Computed values

Q: What does LDA give for RuPdGa2 (space group P4/mmm) (remark: doubtful)?
A: The average electron speed at the Fermi level is 5.313 10⁵ m/s.

Task: estimate the PBEsol result for tetragonal Ag1 Pd2 Sn1 (space group P4/mmm) (cell parameters taken from Au2AgSn) (remark: doubtful).
Answer: average electron speed at the Fermi level 6.840 10⁵ m/s

Q: What does mBEEF give for tetragonal Pt3 Ru1 (space group P4/mmm) (remark: doubtful)?
A: The average electron speed at the Fermi level is 3.889 10⁵ m/s.

Task: estimate the PBEsol result for BaY (space group P-3m1) (remark: doubtful).
Answer: average electron speed at the Fermi level 1.980 10⁵ m/s and product of resistivity and electron mean free path along the c direction 20.91 10⁻¹⁶ Ω m²

Q: What does r²SCAN+rVV10 give for VPt3 (space group Pm-3m) (-1.5% uniaxial strain along [001]) (remark: doubtful)?
A: The average electron speed at the Fermi level is 2.925 10⁵ m/s.

Task: estimate the r²SCAN result for LuCoC2 (space group Amm2) (+1.5% shear strain between [001] and [010]) (remark: doubtful).
Answer: average electron speed at the Fermi level 2.519 10⁵ m/s

Q: What does optB88-vdW give for tetragonal Au1 Ge2 Zr1 (space group P4/mmm) (remark: doubtful)?
A: The average electron speed at the Fermi level is 5.889 10⁵ m/s.

Task: estimate the r²SCAN result for PdInAgCu (space group P4mm) (on the lattice of PdAuAgCu) (remark: doubtful).
Answer: average electron speed at the Fermi level 7.940 10⁵ m/s

Q: What does MS0 give for rhombohedral C2 La1 Lu1 (space group R-3m) (remark: doubtful)?
A: The average electron speed at the Fermi level is 3.174 10⁵ m/s.

Q: What does HSE12s give for cubic Ir1 Mg1 Pt1 Sc1 (space group F-43m)?
A: The average electron speed at the Fermi level is 5.087 10⁵ m/s.

Q: What does WC give for CrB-type strontium monosilicide (space group Cmcm) (remark: doubtful)?
A: The average electron speed at the Fermi level is 3.743 10⁵ m/s.

Task: estimate the HSE12 result for tetragonal Cu3 Sn1 (space group I4/mmm) (remark: doubtful).
Answer: average electron speed at the Fermi level 12.18 10⁵ m/s

Q: What does r²SCAN give for cubic Cu1 La2 Pd1 (space group Fm-3m) (remark: doubtful)?
A: The average electron speed at the Fermi level is 3.888 10⁵ m/s.

Q: What does r²SCAN give for hexagonal Cu2 W1 (space group P6/mmm) (cell parameters taken from TiCu2) (remark: doubtful)?
A: The average electron speed at the Fermi level is 2.840 10⁵ m/s, the directionally averaged bare plasma frequency is 4.961 eV and the Drude plasma frequency for light polarized along c is 6.331 eV.

Task: estimate the HSE06 result for tetragonal Ta1 Zn3 (space group P4/mmm) (remark: doubtful).
Answer: average electron speed at the Fermi level 7.602 10⁵ m/s

Task: estimate the LDA result for orthorhombic Ag1 Al1 (space group Cmcm) (remark: doubtful).
Answer: average electron speed at the Fermi level 10.74 10⁵ m/s

Task: estimate the HSE06 result for tetragonal Rh1 V2 W1 (space group P4/mmm) (remark: doubtful).
Answer: average electron speed at the Fermi level 2.667 10⁵ m/s

Task: estimate the MVS result for cubic Mo1 Rh1 Ta1 Ti1 (space group F-43m).
Answer: average electron speed at the Fermi level 3.945 10⁵ m/s

Q: What does HSE06 give for orthorhombic Cu1 Ga1 W2 (space group Pmmm) (remark: doubtful)?
A: The average electron speed at the Fermi level is 6.399 10⁵ m/s.

Q: What does SCAN+rVV10 give for cubic Ag1 Ni2 Zn1 (space group Fm-3m) (pressurized to 16 GPa) (remark: doubtful)?
A: The average electron speed at the Fermi level is 6.426 10⁵ m/s.

Task: estimate the r²SCAN result for CuSi (space group Immm) (at 7.5 GPa) (remark: doubtful).
Answer: average electron speed at the Fermi level 8.458 10⁵ m/s

Q: What does vdW-DF3-opt1 give for hexagonal Ba3 Y1 (space group P-6m2) (remark: doubtful)?
A: The average electron speed at the Fermi level is 1.977 10⁵ m/s.

Task: estimate the HSE06 result for trigonal dititanium nitride (space group P-3m1) (cell parameters taken from Hf2N).
Answer: average electron speed at the Fermi level 3.444 10⁵ m/s

Q: What does MS-B86bl give for L12 PtPd3 (-2% equibiaxial strain in (001)) (remark: doubtful)?
A: The average electron speed at the Fermi level is 2.655 10⁵ m/s.